indium arsenate in I4<sub>1</sub>/amd, No. 141, (1 1 0)-oriented surface, 9.7 Å thick film by hybrid DFT (HSE06) → specific surface energy 0.66 J/m2
Ti2Rh in Cmcm, (001) surface, 10.9 Å film by DFT (r2SCAN) → specific surface energy 2.06 J/m2